Computed values

Task: estimate the DFT (PBE) result for InSc₂AlO₆ (R3, rhombohedral).
Answer: m_h* (harmonic average over directions) 1.676 m_e